Calculated properties

Task: estimate the HISS result for InO$_{3}$Y (Pnma, No. 62) (shear strain of +1.5% between the [001] and [010] directions).
Answer: computed direct band gap 5.188 eV

Task: estimate the r2SCAN result for CsHS (P2$_{1}$/m, No. 11) (under biaxial strain of -1% in the (010) plane).
Answer: volume per atom 30.8 Å^3/atom

Task: estimate the AM05 result for pyrochlore O$_{7}$Sc$_{2}$Si$_{2}$ (Fd$\bar{3}$m, No. 227) (remark: without LO-TO splitting).
Answer: highest phonon wavenumber at q = 0 (without LO–TO splitting) 858 cm^-1

Task: estimate the r2SCAN result for Al$_{2}$CdSeTe$_{3}$ (P1, No. 1).
Answer: formation energy per atom -0.67 eV/atom

Q: What does DSH give for Ti2SnGeO8 (Cmmm)?
A: The computed E$_{g}$ is 4.03 eV.

Q: What does PET-MAD-S 1.6 (machine-learned potential) give for GaIn$_{6}$P$_{7}$ (R3m, No. 160)?
A: The K$_{0}$ is 66 GPa.

Task: estimate the LDA result for CGe$_{4}$Si (P3m1, No. 156) (+2.25% uniaxial strain parallel to [1$\bar{1}$00]) (remark: without LO-TO splitting).
Answer: highest phonon wavenumber at q = 0 (without LO–TO splitting) 652 cm^-1

Task: estimate the HISS+SOC result for ordered Sr$_{0.5}$Ca$_{0.5}$I$_{2}$ (P2/m, No. 10) (under biaxial strain of +2% in the (100) plane).
Answer: computed E$_{g}$ 4.77 eV

Q: What does r2SCAN give for Cs$_{3}$CuF$_{6}$ (P$\bar{1}$, No. 2)?
A: The computed E$_{g}$ is 2.04 eV.

Q: What does LAK give for As$_{2}$Be$_{2}$Mg (P$\bar{3}$m1, No. 164)?
A: The volume per atom is 16.1 Å^3/atom.

Task: estimate the PBEsol result for Ag$_{2}$AlSbTe$_{4}$ (I$\bar{4}$, No. 82).
Answer: effective mass of electrons 0.52 mₑ

Q: What does r2SCAN give for Li2BaCaSb2 (P-3m1) (remark: doubtful: it includes the strain energy of another functional's geometry)?
A: The formation energy per atom is -1.12 eV/atom.

Task: estimate the HSE06 result for MgPdRhY (F$\bar{4}$3m, No. 216) (at the lattice parameters of MgYPdAg).
Answer: computed E$_{g}$ 0.00 eV

Q: What does PET-MAD-S 1.6 (machine-learned potential) give for AsCl$_{4}$FFr$_{2}$O (I4mm, No. 107)?
A: The volume per atom is 27.6 Å^3/atom.

Task: estimate the HSE06 result for C$_{3}$Ca$_{3}$Se (P$\bar{6}$m2, No. 187).
Answer: volume per atom 19.1 Å^3/atom

Task: estimate the HSE06 result for Mn$_{2}$Ta$_{3}$Ti$_{4}$V (Amm2, No. 38) (remark: doubtful: it relaxed to a cell whose proportions differ from the given one's by over 8%).
Answer: formation energy per atom 0.27 eV/atom